DFT results

formula & system & method & remark & result \\
\hline
amorphous HfO$_2$ with 6.7 OH/nm² & H2O adsorbed on a full inhibitor layer of butyl(dimethylamino)dimethylsilane (bound by SiMe2(nBu)(NMe2) + H* → SiC6H15* + C2H7N; 2.5 per nm²), 1.19 nm² cell & transition-state theory on rev-vdW-DF2//r²SCAN+rVV10 & r2SCAN+rVV10 missed its lab check on layers' densities and losses; one patch of a glass that a learned potential made & Arrhenius activation energy for molecular desorption (250 °C) 0.84 eV; common logarithm of k$_{des}$ in s⁻¹ for the molecularly adsorbed species leaving intact at 150 °C 6.7; common logarithm of k$_{des}$ in s⁻¹ for the molecularly adsorbed species leaving intact at 250 °C 8.7; common logarithm of k$_{des}$ in s⁻¹ for the molecularly adsorbed species leaving intact at 350 °C 10.0; common logarithm of k$_{des}$ in s⁻¹ for the molecularly adsorbed species leaving intact at 450 °C 10.9 \\
bare TiN(100) & bis(ethylcyclopentadienyl)ruthenium adsorbed on a full inhibitor layer of benzaldehyde (bound by benzaldehyde → benzaldehyde*; 2.2 per nm²), less one molecule per cell,, 1.78 nm² cell & transition-state theory on optB88-vdW//r²SCAN+rVV10 & not checked against measurements; with estimated vibrations & Arrhenius activation energy for molecular desorption (250 °C) 1.60 eV; common logarithm of k$_{des}$ in s⁻¹ for the molecularly adsorbed species leaving intact at 150 °C -0.8; common logarithm of k$_{des}$ in s⁻¹ for the molecularly adsorbed species leaving intact at 250 °C 2.9; common logarithm of k$_{des}$ in s⁻¹ for the molecularly adsorbed species leaving intact at 350 °C 5.3 \\